First-principles data

gaseous ReCl5, name: rhenium pentachloride | ωB97X-D3(BJ) | distance from the Re centre to the nearest ligand Cl atom: 2.198 Å | maximum Re–Cl distance (central atom to ligand): 2.293 Å | smallest Cl–Re–Cl bond angle: 90 deg | max. bond angle Cl-Re-Cl: 180 deg
aqueous cleavage of the Si-O bond of SiF3-OH by OH⁻, 3 further explicit waters, etchant at 1 mol/L, associative path | r2SCAN-D4/SMD//B3LYP-D4 (remark: this method missed its lab check) | G_rel of the 3rd intermediate (adduct, T = 25 °C, zero at isolated reactants): -37.5 kJ/mol | G(TS4) − G(separated reactants) for Si-O cleavage at 25 °C: -35.3 kJ/mol | G_rel of the product complex (25 °C, reference: infinitely separated reactants): -72.0 kJ/mol
L12 TaRh3 | LAK (remark: not checked against measurements) | resistivity–mean free path product, constant-λ approximation: 10.2 ×10⁻¹⁶ Ω m²
gas-phase reaction OsO2 → OsO + O | a collision-limit estimate on ωB97M(2)//PBE0-D3(BJ) (remark: not checked against measurements; spin-orbit coupling is treated only roughly; a ground state's spin is unsure) | log10 k∞ (s⁻¹), upper bound, 200 °C: -55.4 | log10 k∞ (s⁻¹), upper bound, 300 °C: -42.9 | log10 k∞ (s⁻¹), upper bound, 400 °C: -34.1
amorphous oxide of In and Zn in the atomic ratio 1:5, Zn atom (bonded to 4 O; 2.98 Å from the defect) at interstitial H (charge +1; as a hydroxyl; nearest metals Zn at 2.4 Å, Zn at 2.5 Å, Zn at 2.6 Å, Zn at 2.6 Å and Zn at 2.7 Å) | DFT (r2SCAN) (remark: such values missed their lab check; a learned potential made the glass; includes a lasting rearrangement of the glass) | ⁶⁷Zn NQCC (C_Q): -14.1 MHz | quadrupolar asymmetry parameter ηQ: 0.30
3C-silicon carbide (F-43m), Se_C center, charge +2, no free-carrier scattering, 1e20 defects/cm³ | HSE06 (partly with r2SCAN force constants) + T-matrix and Boltzmann transport (remark: the same calculation in r2SCAN missed its lab check on dopants that give free carriers; the defect's scattering is probably a little low; may not be converged in the phonon mesh) | lattice thermal conductivity κL at 300 K for a boundary mean free path of 20 nm: 29.7 W m⁻¹ K⁻¹ | lattice thermal conductivity κL at 300 K for a boundary mean free path of 100 nm: 63.0 W m⁻¹ K⁻¹ | lattice thermal conductivity κL at 300 K for a boundary mean free path of 1000 nm: 103 W m⁻¹ K⁻¹
Ge(111):H (1 H per top Ge), etch step (*Ge)SiI3 + HF(g) + H2O(g) → *GeH + H2O(g) + SiI3F(g) (HF breaking the last Si-Ge back bond, with H2O as the proton's relay), 1.25 nm² cell | r2SCAN+rVV10 | post-reaction outward dipole of the simulation cell minus that of the pre-reaction surface (any gas-phase product excluded): 0.15 e Å
amorphous Ta2O5 with 4.7 OH per 100 Å² of surface, reaction O-H* + HfCl4 → O-HfCl3* + HCl at a full inhibitor layer of butanethiol (bound by BuSH + OH* → C4H9S* + H2O; 3.1 per nm²), less one molecule per cell,, 1.27 nm² cell | r2SCAN+rVV10 (remark: not checked against measurements; one patch of a glass that a learned potential made; the separated products may be too high; the slab has a lower form) | reaction energy to the fully separated products, referenced to the separated reactants: -0.70 eV
HCl* → Cl* + H* on Si-terminated tetragonal WSi2(112) | optB88-vdW//rev-vdW-DF2 (remark: not checked against measurements) | reaction energy for separately adsorbed reactants and products: -1.88 eV
amorphous-phase In2O3, O atom (bonded to 3 In; 3.05 Å from the defect) at an O vacancy holding one H (charge +1; as H on metal; the missing O was bonded to 3 In; nearest metals In at 2.0 Å, In at 2.2 Å, In at 2.5 Å, In at 3.2 Å and In at 3.7 Å) | LAK on r2SCAN geometries (remark: such values missed their lab check; a learned potential made the glass) | ¹⁷O quadrupole coupling C_Q (eQV_zz/h): 5.63 MHz
Ir(111)-(2×2)-O (θ = 1/4, fcc sites), I atom (bonded to Si) of intact adsorbed SiH2I2, coverage 0.98 per nm² | RPBE ΔSCF on r2SCAN+rVV10 geometries (remark: not checked against measurements; at best metastable, as a reacted form is lower; a charge-transfer final state, so the main line may lie higher) | ΔEB(I 3d5/2) relative to Si-bonded I in SiH2I2 gas with the surface's pre-adsorption work function added: -2.55 eV
amorphous In-Ga-Zn oxide (In:Ga:Zn = 1:3:2), In atom (bonded to 5 O; 3.86 Å from the defect) at an O vacancy holding two H (charge +2; as one H on metal and a hydroxyl; the missing O was bonded to 2 Ga and 1 Zn; nearest metals Ga at 1.7 Å, Zn at 1.9 Å, Ga at 2.5 Å, Ga at 3.1 Å and In at 3.5 Å) | LAK on r2SCAN geometries (remark: such values missed their lab check, which had only other elements; a learned potential made the glass) | quadrupole coupling constant C_Q of ¹¹⁵In: 385 MHz
cyclo[CH2CH2CH2CH2CH2CH2] adsorbed on Si-terminated Mo3Si(110) | r2SCAN+rVV10//rev-vdW-DF2 (remark: the same calculation in rev-vdW-DF2 missed its lab check on binding energies) | ΔG_ads (harmonic approximation, 200 °C, 10 Pa): 0.57 eV | ΔG_ads (harmonic approximation, 300 °C, 10 Pa): 0.79 eV | ΔG_ads (harmonic approximation, 400 °C, 10 Pa): 1.01 eV
acid–base equilibrium [CeF(H2O)7]³⁺ ⇌ H⁺ + [CeF(OH)(H2O)6]²⁺ in aqueous medium | ωB97M-V/C-PCM//B3LYP-D4 with no outer waters and a literature proton hydration energy (remark: the same calculation in ωB97M-V/SMD missed its lab check) | pKa value at 25 °C: -16.2
F transfer from adsorbed SiClF3 to the Si/Ti-terminated C54-TiSi2(131) surface (unit cell with a < b < c) to give SiClF2* and F* | r2SCAN+rVV10//rev-vdW-DF2 (remark: the same calculation in rev-vdW-DF2 missed its lab check; DFT didn't follow the whole path) | barrier height from the adsorbed reactant to the transition state: 0.26 eV | Ea,app (from the gas-phase reactant): -0.46 eV
amorphous SiO2 with 4.1 OH per 100 Å² of surface, reaction [C4H10O3P]* + Ru(dmbd)(CO)3 → [C4H10O3P]Ru(dmbd)(CO)2* + CO (Ru(dmbd)(CO)3 = tricarbonyl(2,3-dimethylbutadiene)ruthenium) at a full inhibitor layer of butylphosphonic acid (bound by BuPO3H2 + OH* → PC4H10O3* + H2O; 3.4 per nm²), less one molecule per cell,, 1.45 nm² cell, gas at 10 Pa | transition-state theory on r2SCAN+rVV10 (remark: not checked against measurements; one patch of a glass that a learned potential made; the reference layer relaxed to a lower form; the slab has a lower form; with estimated vibrations) | activation energy from the local Arrhenius slope for gaseous product desorption at 250 °C: 0.15 eV | log10 of the pre-exponential factor for product desorption in s⁻¹ at 250 °C: 13.1 | log10 of the rate coefficient for desorption of the gaseous product in s⁻¹ at 250 °C: 11.7